We ran HSE06 on r2SCAN geometries on a Ga atom (neighbours O at 1.81, 1.83 and 1.83 Å; H at 1.62 Å; nearest metal Ga at 2.93 Å; 1.62 Å from the defect) at an O vacancy holding one H (charge +1; as H on metal; the missing O was bonded to 3 Ga; nearest metals Ga at 1.6 Å, Ga at 1.9 Å, Ga at 2.3 Å, Ga at 3.2 Å and Ga at 3.6 Å) in a-Ga-Zn-O (cation ratio Ga:Zn = 5:1) (remark: such values missed their lab check; a learned potential made the glass; includes a lasting rearrangement of the glass) and found that its quadrupole coupling C_Q of ⁷¹Ga is -16.4 MHz and its field-gradient asymmetry η is 0.85.